Computed values

We ran DFT (PBEsol) on a neutral Ir-on-Co antisite in Ir2CoGa4 in R-3m (28-atom cell) and found that its average DOS within approximately ±0.4 eV of the Fermi level is 0.527 states/eV per atom.